Simulation summary

| Formula | System | Functional | Remark | Result |
|---|---|---|---|---|
| gaseous Au(CO) | name: carbonylgold | G0W0@ωB97X-D3(BJ)//ωB97X-D3(BJ) | not checked against measurements | binding energy of occupied level 1 (counted from the highest, with levels of like energy grouped) 7.7 eV; binding energy of occupied level 2 (counted from the highest, with levels of like energy grouped) 10.4 eV; binding energy of occupied level 3 (counted from the highest, with levels of like energy grouped) 10.8 eV; binding energy of occupied level 4 (counted from the highest, with levels of like energy grouped) 11.3 eV; binding energy of occupied level 5 (counted from the highest, with levels of like energy grouped) 11.4 eV; binding energy of occupied level 6 (counted from the highest, with levels of like energy grouped) 11.7 eV |
| gaseous Zr(NMe2)2(OH) | name: bis(dimethylamido)(hydroxo)zirconium | G0W0@ωB97X-D3(BJ)//ωB97X-D3(BJ) | not checked against measurements | binding energy of occupied level 1 (counted from the highest, with levels of like energy grouped) 5.7 eV; binding energy of occupied level 2 (counted from the highest, with levels of like energy grouped) 8.2 eV; binding energy of occupied level 3 (counted from the highest, with levels of like energy grouped) 8.5 eV; binding energy of occupied level 4 (counted from the highest, with levels of like energy grouped) 10.6 eV; binding energy of occupied level 5 (counted from the highest, with levels of like energy grouped) 10.6 eV; binding energy of occupied level 6 (counted from the highest, with levels of like energy grouped) 11.1 eV |
| gaseous AlCl2(OSiH3) | name: dichloro(siloxo)aluminium | G0W0@ωB97X-D3(BJ)//ωB97X-D3(BJ) | - | binding energy of occupied level 1 (counted from the highest, with levels of like energy grouped) 11.9 eV |
| gaseous Co(CO)2(NO)(CNMe) | name: dicarbonyl(methyl isocyanide)(nitrosyl)cobalt | G0W0@ωB97X-D3(BJ)//ωB97X-D3(BJ) | not checked against measurements; spin-contaminated | binding energy of occupied level 1 (counted from the highest, with levels of like energy grouped) 7.5 eV; binding energy of occupied level 2 (counted from the highest, with levels of like energy grouped) 7.6 eV; binding energy of occupied level 3 (counted from the highest, with levels of like energy grouped) 7.7 eV; binding energy of occupied level 4 (counted from the highest, with levels of like energy grouped) 8.3 eV; binding energy of occupied level 5 (counted from the highest, with levels of like energy grouped) 8.4 eV; binding energy of occupied level 6 (counted from the highest, with levels of like energy grouped) 9.3 eV |
| gaseous Ti(SH)2 | name: bis(sulfanyl)titanium | G0W0@ωB97X-D3(BJ)//ωB97X-D3(BJ) | not checked against measurements | binding energy of occupied level 1 (counted from the highest, with levels of like energy grouped) 7.9 eV; binding energy of occupied level 2 (counted from the highest, with levels of like energy grouped) 8.8 eV; binding energy of occupied level 3 (counted from the highest, with levels of like energy grouped) 9.7 eV; binding energy of occupied level 4 (counted from the highest, with levels of like energy grouped) 9.9 eV; binding energy of occupied level 5 (counted from the highest, with levels of like energy grouped) 10.1 eV; binding energy of occupied level 6 (counted from the highest, with levels of like energy grouped) 11.0 eV |
| gaseous Sn(GeH3)Cl3 | name: trichloro(germyl)tin | G0W0@ωB97X-D3(BJ)//ωB97X-D3(BJ) | - | binding energy of occupied level 1 (counted from the highest, with levels of like energy grouped) 10.8 eV |
| gaseous W(NH2)3 | name: triamidotungsten | G0W0@ωB97X-D3(BJ)//ωB97X-D3(BJ) | not checked against measurements | binding energy of occupied level 1 (counted from the highest, with levels of like energy grouped) 7.3 eV; binding energy of occupied level 2 (counted from the highest, with levels of like energy grouped) 8.0 eV; binding energy of occupied level 3 (counted from the highest, with levels of like energy grouped) 8.8 eV; binding energy of occupied level 4 (counted from the highest, with levels of like energy grouped) 9.9 eV; binding energy of occupied level 5 (counted from the highest, with levels of like energy grouped) 12.9 eV; binding energy of occupied level 6 (counted from the highest, with levels of like energy grouped) 13.2 eV |
| gaseous CCl2Br | name: bromodichloromethyl radical | G0W0@ωB97X-D3(BJ)//ωB97X-D3(BJ) | not checked against measurements | binding energy of occupied level 1 (counted from the highest, with levels of like energy grouped) 8.6 eV; binding energy of occupied level 2 (counted from the highest, with levels of like energy grouped) 11.2 eV; binding energy of occupied level 3 (counted from the highest, with levels of like energy grouped) 11.4 eV; binding energy of occupied level 4 (counted from the highest, with levels of like energy grouped) 11.8 eV; binding energy of occupied level 5 (counted from the highest, with levels of like energy grouped) 12.3 eV; binding energy of occupied level 6 (counted from the highest, with levels of like energy grouped) 12.6 eV |
| gaseous BCl(AsH3) | name: (arsine)chloroboron | G0W0@ωB97X-D3(BJ)//ωB97X-D3(BJ) | - | binding energy of occupied level 1 (counted from the highest, with levels of like energy grouped) 9.4 eV; binding energy of occupied level 2 (counted from the highest, with levels of like energy grouped) 10.6 eV; binding energy of occupied level 3 (counted from the highest, with levels of like energy grouped) 13.0 eV; binding energy of occupied level 4 (counted from the highest, with levels of like energy grouped) 13.7 eV; binding energy of occupied level 5 (counted from the highest, with levels of like energy grouped) 17.2 eV |
| gaseous SiH3(OSiMe3) | name: (trimethylsiloxy)silane | G0W0@ωB97X-D3(BJ)//ωB97X-D3(BJ) | - | binding energy of occupied level 1 (counted from the highest, with levels of like energy grouped) 10.7 eV; binding energy of occupied level 2 (counted from the highest, with levels of like energy grouped) 11.9 eV; binding energy of occupied level 3 (counted from the highest, with levels of like energy grouped) 13.5 eV; binding energy of occupied level 4 (counted from the highest, with levels of like energy grouped) 13.6 eV; binding energy of occupied level 5 (counted from the highest, with levels of like energy grouped) 13.7 eV; binding energy of occupied level 6 (counted from the highest, with levels of like energy grouped) 14.2 eV |
| gaseous PdI | name: palladium monoiodide | G0W0@ωB97X-D3(BJ)//ωB97X-D3(BJ) | not checked against measurements | binding energy of occupied level 1 (counted from the highest, with levels of like energy grouped) 8.8 eV; binding energy of occupied level 2 (counted from the highest, with levels of like energy grouped) 9.5 eV; binding energy of occupied level 3 (counted from the highest, with levels of like energy grouped) 10.2 eV; binding energy of occupied level 4 (counted from the highest, with levels of like energy grouped) 10.7 eV; binding energy of occupied level 5 (counted from the highest, with levels of like energy grouped) 10.8 eV; binding energy of occupied level 6 (counted from the highest, with levels of like energy grouped) 11.2 eV |
| gaseous ZrOF | name: fluorooxozirconium | G0W0@ωB97X-D3(BJ)//ωB97X-D3(BJ) | not checked against measurements | binding energy of occupied level 1 (counted from the highest, with levels of like energy grouped) 7.3 eV; binding energy of occupied level 2 (counted from the highest, with levels of like energy grouped) 11.6 eV; binding energy of occupied level 3 (counted from the highest, with levels of like energy grouped) 11.8 eV; binding energy of occupied level 4 (counted from the highest, with levels of like energy grouped) 14.6 eV; binding energy of occupied level 5 (counted from the highest, with levels of like energy grouped) 15.0 eV; binding energy of occupied level 6 (counted from the highest, with levels of like energy grouped) 26.1 eV |
| gaseous GeFCl3 | name: trichlorofluorogermane | G0W0@ωB97X-D3(BJ)//ωB97X-D3(BJ) | - | binding energy of occupied level 1 (counted from the highest, with levels of like energy grouped) 12.7 eV; binding energy of occupied level 2 (counted from the highest, with levels of like energy grouped) 13.2 eV; binding energy of occupied level 3 (counted from the highest, with levels of like energy grouped) 13.4 eV; binding energy of occupied level 4 (counted from the highest, with levels of like energy grouped) 14.6 eV; binding energy of occupied level 5 (counted from the highest, with levels of like energy grouped) 16.3 eV; binding energy of occupied level 6 (counted from the highest, with levels of like energy grouped) 19.3 eV |
| gaseous CH2tBu | name: neopentyl radical | G0W0@ωB97X-D3(BJ)//ωB97X-D3(BJ) | not checked against measurements | binding energy of occupied level 1 (counted from the highest, with levels of like energy grouped) 8.4 eV; binding energy of occupied level 2 (counted from the highest, with levels of like energy grouped) 11.8 eV; binding energy of occupied level 3 (counted from the highest, with levels of like energy grouped) 12.1 eV; binding energy of occupied level 4 (counted from the highest, with levels of like energy grouped) 13.3 eV; binding energy of occupied level 5 (counted from the highest, with levels of like energy grouped) 13.8 eV; binding energy of occupied level 6 (counted from the highest, with levels of like energy grouped) 14.5 eV |
| gaseous BrF4 | name: bromine tetrafluoride | G0W0@ωB97X-D3(BJ)//ωB97X-D3(BJ) | not checked against measurements | binding energy of occupied level 1 (counted from the highest, with levels of like energy grouped) 12.5 eV; binding energy of occupied level 2 (counted from the highest, with levels of like energy grouped) 13.7 eV; binding energy of occupied level 3 (counted from the highest, with levels of like energy grouped) 14.0 eV; binding energy of occupied level 4 (counted from the highest, with levels of like energy grouped) 15.0 eV; binding energy of occupied level 5 (counted from the highest, with levels of like energy grouped) 15.4 eV; binding energy of occupied level 6 (counted from the highest, with levels of like energy grouped) 15.9 eV |
| gaseous Si(NCO) | name: (isocyanato)silicon | G0W0@ωB97X-D3(BJ)//ωB97X-D3(BJ) | not checked against measurements | binding energy of occupied level 1 (counted from the highest, with levels of like energy grouped) 7.2 eV; binding energy of occupied level 2 (counted from the highest, with levels of like energy grouped) 11.6 eV; binding energy of occupied level 3 (counted from the highest, with levels of like energy grouped) 12.0 eV; binding energy of occupied level 4 (counted from the highest, with levels of like energy grouped) 12.2 eV; binding energy of occupied level 5 (counted from the highest, with levels of like energy grouped) 12.5 eV; binding energy of occupied level 6 (counted from the highest, with levels of like energy grouped) 16.3 eV |